First-principles data

When the recoil ejection of F from the surface of Si(100)-(2×1), with one Cl on each dimer atom, then modified (Cl replaced by F: 1.7 per nm²) (kick along the outward normal to the F atom, which has 1 F-Si bond to the surface and lies 0.44 Å below the highest atom, 1.18 nm² cell at 0 K) is calculated with r²SCAN (remark: Bader's method divides the host's own bonds unreliably), the pre-recoil average Bader net charge of the silicon atoms bonded to it is 0.83 e.
When the recoil ejection of F from the surface of dimerized Si0.5Ge0.5(100) (2×1) precovered with one H per dimer atom and loaded with an additional 1.6 HF per nm² (kick along the outward normal to the F atom, which has 1 F-Si bond to the surface and lies 0.23 Å below the highest atom, 1.22 nm² cell at 0 K) is calculated with r²SCAN (remark: Bader's method divides the host's own bonds unreliably), the pre-recoil average Bader net charge of the silicon atoms bonded to it is 1.64 e.